Calculated properties

Calculations on a (010)-oriented LaBa3O4 surface (space group C2/m, no. 12) (9.4 Å thin film) with HSE06 yield an average DOS within approximately ±0.2 eV of the Fermi level of 0.290 states/eV per atom. Calculations on a (10-10)-oriented Ga3MnCa3Ge2 surface (space group P-62m, no. 189) (18.1 Å thin film) with GGA-PBEsol yield an average DOS within approximately ±0.2 eV of the Fermi level of 0.474 states/eV per atom, a spin polarisation near the Fermi level of -27.43 % and a largest single-site spin moment (m_max) of 3.330 μ_B. With PET-OMat-S (machine-learned potential), we obtain for a neutral missing Hf atom (site 1 of 2) in ordered Hf0.75Zr0.25Co (space group R-3m, no. 166) (32-atom simulation cell, with respect to the elemental phases) a ΔE_f of 2.30 eV. Calculations on Zn substituting for Co in Co2AlSi2 (space group P-3m1) (1 in 12) with GGA-PBEsol yield an energy of substitution of 2.08 eV. Calculations on a neutral Si vacancy (site 6 of 6) in SnSi3C (space group R3m) (40-atom cell, from the pure elements) with LDA (remark: doubtful: it includes the strain energy of another functional's geometry) yield a ΔE_f of -0.64 eV. With r2SCAN+SOC, we obtain for the (10-10) surface of Sc6RhAs2 (space group P-62m) (6.3 Å film) a calculated bandgap of 0.00 eV. With HISS, we obtain for a (100)-oriented Ta3Hf2Si4 surface (space group P21/c, no. 14) (12.8 Å thin film) a calculated bandgap of 0.00 eV. Calculations on a (11-20)-oriented Cu7Ag2 surface (space group R-3, no. 148) (4.6 Å thin film) with LDA (remark: doubtful: it includes the strain energy of another functional's geometry) yield a surface formation energy of 1.67 J/m2.